Simulation summary

Within rev-vdW-DF2, the reaction Mo(CH2CHCH2)Cp(CO)2* → Mo(CH2CCH2)Cp(CO)2* + H* on Mo(321) precovered with 10.8 O per nm² (in-plane cell area 1.67 nm²) (remark: this method missed its lab check on clean surfaces' barriers; an adsorbed state may be short-lived; it may split as it lands) is found to have an energy barrier for the surface reaction from the adsorbed initial state of 1.24 eV. the reaction Ru(cymene)(chd)* → Ru(chd)* + cymene* on Ru(0001) precovered with 5.7 NH per nm² (1.59 nm² cell, chd: 1,3-cyclohexadiene, cymene: p-cymene) was studied in optB88-vdW//rev-vdW-DF2 (remark: the same calculation in rev-vdW-DF2 missed its lab check on clean surfaces' barriers; the path may rise further; only an estimate, as no saddle converged), where its energy barrier for the surface reaction from the adsorbed initial state equals 1.01 eV. Within rev-vdW-DF2, cyclo[C(CHCH)CH(O)CHCHCH]* → cyclo[C(CHC)CH(O)CHCHCH]* + H* on Rh(100) (remark: this method missed its lab check) is found to have an energy barrier for the surface reaction from the adsorbed initial state of 0.59 eV. Within RPBE//rev-vdW-DF2, the dissociation of adsorbed CHCH2NH2 into adsorbed CCH2NH2 and H on the Co/Si-terminated CoSi2(110) surface (remark: a much lower path may exist) is found to have an energy barrier for the surface reaction from the adsorbed initial state of 1.44 eV. Within rev-vdW-DF2, bond cleavage in AlH(CH3)2* yielding Al(CH3)2* and H* on the Al/Ni-terminated (110) facet of NiAl decorated with Ni adatoms at 22.4 nm⁻² (in-plane cell area 0.94 nm²) (remark: this method missed its lab check on clean surfaces' barriers; the surface itself rearranges; the program warned about an electronic state; the layer rearranges into a higher form than its reference, and a lower one may exist; an adsorbed state may be short-lived; it may split as it lands) is found to have an energy barrier for the surface reaction from the adsorbed initial state of 0.10 eV. CCCH2CH2C(O)O* dissociation to CCCH2CH2CO* + O* at the (100) surface of iridium was studied in optB88-vdW//rev-vdW-DF2 (remark: the same calculation in rev-vdW-DF2 missed its lab check), where its energy barrier for the surface reaction from the adsorbed initial state equals 0.35 eV. splitting of chemisorbed AlH(CH2CHCH2) into adsorbed Al(CH2CHCH2) and a hydrogen adatom on Al-terminated Ni2Al3(10-11) was studied in rev-vdW-DF2 (remark: this method missed its lab check), where its energy barrier for the surface reaction from the adsorbed initial state equals 0.36 eV. the reaction cyclo[CH2CH2CH2CH2CH2CH]* → cyclo[CH2CH2CH2CH2CHCH]* + H* on Si/Ti-terminated C54-TiSi2(131) (axes a < b < c) was studied in rev-vdW-DF2 (remark: this method missed its lab check), where its energy barrier for the surface reaction from the adsorbed initial state equals 0.78 eV. Within r2SCAN+rVV10//rev-vdW-DF2, AlCl3(ads) → AlCl2(ads) + Cl(ads) on Al-terminated RuAl(100) at an Cl precoverage of 5.6 nm⁻² (in-plane cell area 1.07 nm²) (remark: the same calculation in rev-vdW-DF2 missed its lab check on clean surfaces' barriers; the saddle has no imaginary mode on a rigid slab; the search may have missed a lower arrangement of the layer) is found to have an energy barrier for the surface reaction from the adsorbed initial state of 0.65 eV. AlH3Cl* → AlH2Cl* + H* on Al/Cu-terminated θ-CuAl2(101) was studied in rev-vdW-DF2 (remark: this method missed its lab check), where its energy barrier for the surface reaction from the adsorbed initial state equals 0.28 eV. Within r2SCAN+rVV10//rev-vdW-DF2, CH2NH* → CH2* + NH* on the Si-terminated HfSi(210) surface (b < c < a) (remark: the same calculation in rev-vdW-DF2 missed its lab check) is found to have an energy barrier for the surface reaction from the adsorbed initial state of 1.37 eV and a transition-state energy referenced to the vapour-phase reactant of -0.65 eV. the reaction TaH3(NH3)Cp2* → TaH3Cp2* + NH3* on N-terminated ε-TaN(10-11) was studied in RPBE//rev-vdW-DF2 (remark: an adsorbate's ring lies on the surface, and has nearly left its metal), where its energy barrier for the surface reaction from the adsorbed initial state equals 0.60 eV.